Computed values

r2SCAN meta-GGA predicts that the (10-11) surface of Rh2Zn3Sn2 (space group P63/mmc) has a surface energy of 1.0 J/m².
r2SCAN meta-GGA predicts that L21 Co2VSi has a density of 7.34 g/cm³, an energy above competing phases of -54 meV/atom, a cohesive energy of 5.15 eV/atom and a states at Fermi level of 0.66 per eV per atom.
In the lab, WO3 (P21/c) shows a smallest direct gap of 3.5 eV (direct optical gap, photoelectrochemical). evGW0 from r2SCAN gives tetragonal tungstic oxide (space group P4/nmm) a least direct gap by evGW0 of 1.86 eV.
HSE06 hybrid DFT predicts that rhombohedral Pb2TeS (space group R-3m) has a calculated least direct gap of 0.99 eV.
r2SCAN+U predicts that CoO2 (space group C2/m) has a shear modulus of 50 GPa and a Young's modulus of 133 GPa.
HSE06+D3 predicts that orthorhombic LaGaSe2 (space group Cmcm) has an energy of formation of -1.6 eV per atom.
r2SCAN meta-GGA gives hexagonal V64AgSi31C32 (space group P-6m2) a net moment of 0.0 μB per atom.
r2SCAN meta-GGA predicts that Li3BiBr6 (space group C2) has a bulk modulus of 16 GPa.
r2SCAN meta-GGA predicts that the (21-31) surface of TbNiAl (space group P-62m) (no spin) has a surface energy of 1.5 J/m².
r2SCAN meta-GGA predicts that Li2GeO3 (space group Cmc21) has a depth of the self-trapped hole's level of 2.37 eV and a hole self-trapping energy of 0.898 eV.
r2SCAN meta-GGA predicts that tetragonal Zr2Co2Zn (space group P4/mbm) has a density of 7.51 g/cm³, an energy above competing phases of 84 meV/atom, a cohesive energy of 4.69 eV/atom and a states at Fermi level of 0.58 per eV per atom.
r2SCAN meta-GGA predicts that the (061) surface of CrB-type HfAl (space group Cmcm) has a surface energy of 2.0 J/m².